First-principles data

Li2ZnSiTe4 (I-42m) / PET-OMAD-S (machine-learned potential) / lowest zone-center optical phonon frequency (negative if imaginary) 52.40 cm^-1